Task: estimate the r2SCAN result for melt-quenched amorphous Al₀.₆₁Si₀.₂₂Y₀.₁₇O₁.₆₁ (remark: a learned potential made the glass).
Answer: static k value 8.75

Task: estimate the r2SCAN result for melt-quenched amorphous Si₀.₁C₀.₃₆O₀.₁H₀.₄₄ (mass density 2.088 g cm⁻³) (remark: a learned potential made the glass).
Answer: static k value 4.60

Q: What does r2SCAN give for amorphous Ti92Bi8 oxide (remark: a learned potential made the glass)?
A: The static k value is 34.7.

Q: What does r2SCAN give for amorphous Si35Te50Se15 (remark: a learned potential made the glass)?
A: The static k value is 8.58.

Task: estimate the r2SCAN result for melt-quenched amorphous Ti₀.₇₁Nb₀.₀₉Te₀.₂O₂.₀₄ (remark: a learned potential made the glass).
Answer: static k value 24.2

Q: What does r2SCAN give for melt-quenched amorphous Zn₀.₃₅Si₀.₃W₀.₂Ga₀.₁₅O₁.₇₈ (remark: a learned potential made the glass)?
A: The static k value is 8.65.

Q: What does r2SCAN give for melt-quenched amorphous Si₀.₅K₀.₂₆Na₀.₂₄O₁.₂₅ (remark: a learned potential made the glass)?
A: The static k value is 6.52.

Task: estimate the r2SCAN result for amorphous La50Ti31Ta19 oxide (remark: a learned potential made the glass).
Answer: static k value 23.2

Q: What does r2SCAN give for melt-quenched amorphous Zn₀.₇₈Ga₀.₂₂O₁.₁₁ (remark: a learned potential made the glass)?
A: The static k value is 11.6.

Q: What does r2SCAN give for melt-quenched amorphous Si₀.₇Al₀.₁₅B₀.₁₅O₁.₈₅ (remark: a learned potential made the glass)?
A: The static k value is 4.08.

Q: What does r2SCAN give for amorphous Ti51Pb49 oxide (remark: a learned potential made the glass)?
A: The static k value is 25.4.

Q: What does r2SCAN give for melt-quenched amorphous Ge₀.₃Te₀.₂Se₀.₁₈S₀.₃₂ (remark: a learned potential made the glass)?
A: The static k value is 10.5.

Task: estimate the r2SCAN result for melt-quenched amorphous silicon aluminum oxynitride (Al/(Si+Al) = 0.09, N/(N+O) = 0.35) (remark: a learned potential made the glass).
Answer: static k value 6.04

Task: estimate the r2SCAN result for melt-quenched amorphous silicon zirconium oxynitride (Zr/(Si+Zr) = 0.05, N/(N+O) = 0.95) (remark: a learned potential made the glass).
Answer: static k value 9.15

Q: What does r2SCAN give for melt-quenched amorphous Ga₀.₅₁Si₀.₃W₀.₁₉O₁.₉₄ (remark: a learned potential made the glass)?
A: The static k value is 7.56.

Q: What does r2SCAN give for amorphous Ga30As15Se55 (remark: a learned potential made the glass)?
A: The static k value is 11.4.

Task: estimate the r2SCAN result for melt-quenched amorphous Ge₀.₂As₀.₀₅Te₀.₃Se₀.₄₅ (remark: a learned potential made the glass).
Answer: static k value 14.2

Task: estimate the r2SCAN result for amorphous Ge43Sb7S50 (remark: a learned potential made the glass).
Answer: static k value 20.1

Q: What does r2SCAN give for amorphous C40B30N30 at 3.336 g/cm³ (remark: a learned potential made the glass)?
A: The static k value is 10.4.

Q: What does r2SCAN give for amorphous N50Si43O7 at 3.077 g/cm³ (remark: a learned potential made the glass)?
A: The static k value is 8.78.

Task: estimate the r2SCAN result for amorphous Si62Al30Y8 oxynitride with 25% N (remark: a learned potential made the glass).
Answer: static k value 7.40

Q: What does r2SCAN give for amorphous Sb26Ge20S49Se5 (remark: a learned potential made the glass)?
A: The static k value is 18.4.

Q: What does r2SCAN give for amorphous La61Ti39 oxide (remark: a learned potential made the glass)?
A: The static k value is 25.3.

Task: estimate the r2SCAN result for melt-quenched amorphous hafnium lanthanum oxynitride (La/(Hf+La) = 0.29, N/(N+O) = 0.13) (remark: a learned potential made the glass).
Answer: static k value 22.8